Computed values

formula & case & functional & remark & result \\
\hline
dried a-SiO$_2$ with strained, exposed Si sites and 1.4 free OH/nm² & reaction SiH3Me → SiCH5* + H* (SiH3Me = methylsilane), 1.45 nm² surface unit cell & r2SCAN+rVV10 & this method missed its lab check on barriers; one patch of a glass that a learned potential made; the slab has a lower form & transition-state energy relative to the adsorbed state 0.37 eV; ΔE$_{TS}$ (vs. separated reactants) -0.04 eV \\
dimer-reconstructed Si(100)-(2×1) surface with each dimer atom capped by one H & etch step (*O)2(*SiH)SiF + HF(g) + H2O(g) → (*O)2SiF2 + *SiH2 + H2O(g) (HF breaking the Si-Si dimer bond, with H2O as the proton's relay; O inserted in two of its back bonds), surface unit cell of 1.18 nm² & ωB97M-V//r2SCAN+rVV10 with a CCSD(T) cluster correction & r2SCAN+rVV10 missed its lab check on barriers & intrinsic barrier from the adsorbed state 1.50 eV; apparent activation barrier relative to the separated reactants 0.77 eV; reverse reaction barrier with the products still adsorbed 3.03 eV \\